HSE06 ΔSCF on r2SCAN geometries predicts that an In atom (neighbours O at 2.07, 2.15, 2.15, 2.27, 2.29 and 2.31 Å; nearest metal Zn at 3.17 Å) in a-InGaZnO (In:Ga:Zn = 2:2:1) (undefected host, quenched structure no. 5) (remark: not checked against measurements; a learned potential made the glass) has a ΔBE(In 3d) relative to the In mean in the defect-free film of -0.24 eV.